DFT results

Formula, Symmetry, Functional, Remark, Enthalpy of formation [eV per atom]
Cs4BiPO5, Cm, MACE-MPA-0+D3(BJ) (machine-learned potential), -, -1.8
Cd5HgS4Te2, P3m1, DFT-HSE06, -, -0.6
AlGaO3, Pnma, DFT-PBEsol, -, -2.5
ZrSeTe, I212121, DFT (LDA), doubtful: it includes the strain energy of another functional's geometry, -0.6